Simulation summary

DFT (PBEsol) run on BaVSn2F8 in P-1, (110) facet, film thickness 10.4 Å finished: largest local spin magnetic moment μ_spin = 2.215 μB
LDA (VWN) run on Pt4NiGa in Cmmm finished: net spin moment = 0.0 Bohr magnetons per atom
r2SCAN+rVV10 run on Ti2FeRh5B2 in P4/mbm, neutral boron-site vacancy, 40-atom cell, chemical potentials of the pure elements (remark: doubtful: it includes the strain energy of another functional's geometry) finished: formation energy = 0.7 eV
r2SCAN meta-GGA run on ordered Cd0.8Hg0.2Se0.2Te0.8 in Imm2, (100) facet, film thickness 4.5 Å finished: IP = 5.6 eV
DFT-LDA run on CoCuSnBi in P3m1, (11-20) facet, film thickness 8.1 Å finished: work function φ = 4.7 eV
MS1 run on CsIrS2 in P63/mmc, (11-20) facet, film thickness 9.4 Å finished: IP = 2.8 eV
HSE06 hybrid DFT run on Sc2In3AlN6 in P2/m finished: calculated largest energy gap near the Fermi level = 2.055 eV, calculated HOMO-LUMO gap = 2.055 eV
optB88-vdW run on NbRu5Si4 in P4/mmm, (110) facet, film thickness 6.2 Å (remark: doubtful) finished: density of states within about 0.2 eV of the Fermi energy = 0.492 states/eV per atom
HSE12s+SOC run on InAl4N2P3 in R3m finished: calculated VBM–CBM gap = 0.6 eV
DFT (PBEsol) run on Au6CuAl2 in Fmmm, (001) facet, film thickness 6.2 Å finished: calculated VBM–CBM gap = 0.0 eV
r2SCAN meta-GGA run on CsPbI3 in Cmcm, (100) surface, 9.4 Å film finished: surface energy γ = 0.2 J m-2
PET-OMat-S (machine-learned potential) run on YSc4In3N8 in Pm, neutral nitrogen-site vacancy (site 2 of 8), 32-atom cell, chemical potentials of the pure elements finished: formation energy = 2.7 eV
r2SCAN+rVV10 run on MoCu2Ru2Ni3 in Pmm2 finished: average volume per atom = 12 Å³ per atom
HSE06 hybrid DFT run on V5Mo3 in P4/mmm, (110) surface, 8.5 Å film finished: density of states within about 0.2 eV of the Fermi energy = 0.691 states/eV per atom
PET-OMat-S (machine-learned potential) run on CoSe (cobalt(II) selenide) in R3m, phosphorus-for-selenium substitution, sublattice concentration 1/15 finished: substitution energy E_sub = -0.4 eV
vdW-DF-cx run on Ti3ZnAl in Cmcm, (110) facet, film thickness 7.6 Å finished: density of states within about 0.2 eV of the Fermi energy = 1.199 states/eV per atom
HSE06 hybrid DFT run on CsCl-type LaTl, (110) facet, film thickness 5.5 Å (remark: doubtful: it includes the strain energy of another functional's geometry) finished: surface energy γ = 0.8 J m-2
DFT-LDA run on Sc3Se2S2 in C2/m, (001) facet, film thickness 6.4 Å finished: density of states within about 0.2 eV of the Fermi energy = 0.420 states/eV per atom
MS2 run on Ti4Mn4VFe3Al4 in P-43m finished: density of states within about 0.4 eV of the Fermi energy = 0.693 states/eV per atom, spin polarisation of the electronic states near the Fermi level = -67.26 %, largest local spin magnetic moment μ_spin = 2.942 μB
DFT-LDA run on δ-Pd2Al3 in P-3m1, (11-20) facet, film thickness 8.4 Å finished: work function φ = 4.9 eV
rVV10 run on VSiTe in P4/nmm finished: C33 = 57.73 GPa, C44 = 10.08 GPa, Hill-averaged Poisson ratio = 0.277
MS-PBEl run on BaIrNiCu in R3m finished: density of states within about 0.4 eV of the Fermi energy = 0.825 states/eV per atom
r2SCAN meta-GGA run on SrYPb6 in Fm-3m, neutral strontium on the yttrium site, supercell of 32 atoms finished: density of states within about 0.4 eV of the Fermi energy = 0.410 states/eV per atom
DFT-LDA run on Cu2MoSe4 in P-42m, two-dimensional (2D) nanosheet, 2 layers thick finished: IP = 5.4 eV